Computed values

RbAs₂F₇ [P1, triclinic] by r2SCAN meta-GGA -> mean atoms-in-molecules (AIM) charge on Rb 0.93 e, mean atoms-in-molecules (AIM) charge on As 2.07 e, mean atoms-in-molecules (AIM) charge on F -0.72 e
YBiPdSe3 [Cmcm] by r2SCAN+rVV10 -> d_NN(Pd–Se) 2.56 Å, d_NN(Bi–Pd) 2.78 Å, d_NN(Y–Se) 2.87 Å
GdGaI [P3̄m1, trigonal] by r2SCAN+rVV10 -> cell volume per atom 29.1 Å³ per atom
AgScF₅ [Immm, orthorhombic] by r2SCAN meta-GGA -> mean-field critical temperature 50 K, Weiss constant θ -50 K, magnon energy bandwidth 26 meV, maximum spin-wave velocity 22 km s⁻¹, slowest magnon speed 2.6 km s⁻¹
Rb₂Hg₂IrO₆ [P1̄, triclinic], 193Ir Mössbauer effect by r2SCAN meta-GGA -> isomeric shift of iridium referred to Ir metal 0.60 mm/s
LiGa(PO₄)F [P1̄, triclinic] by r2SCAN meta-GGA -> splitting of the top two valence bands 0.15 eV
Ni₈Ge₂Si [C2/m, monoclinic] by r2SCAN meta-GGA -> reflectivity at 450 nm 47 %, reflectivity at 550 nm 54 %, reflectivity at 633 nm 58 %, reflectivity at 650 nm 60 %
ordered RhSb₀.₇₅As₀.₂₅ [Pm, monoclinic] by r2SCAN meta-GGA -> d_NN(Rh–As) 2.43 Å, d_NN(Rh–Sb) 2.58 Å
C₂₁H₁₄N₂O₃ [P2₁, monoclinic] by r2SCAN+rVV10 -> m_e* 22.00 m_e
Rb2BaZn2S4 [C2/m] by HSE06 hybrid DFT -> theoretical smallest direct gap 3.10 eV, theoretical energy gap including spin-orbit interaction 3.05 eV
Ca₂TeO₅ [C2/c, monoclinic] by r2SCAN shifted to the HSE06 gap -> absorption threshold for vertical transitions at α = 1 μm⁻¹ 4.99 eV, theoretical absorption edge offset above E_g 0.75 eV, absorption threshold for vertical transitions at α = 10 μm⁻¹ 5.56 eV, optical absorption coefficient for vertical transitions at a wavelength of 589 nm 0.00 per μm, photovoltaic efficiency limit of a 0.5 μm film from direct optical transitions 0.0 %
VFe₅Al₄ [P4/mmm, tetragonal] by r2SCAN meta-GGA -> ΔE_f -0.19 eV atom⁻¹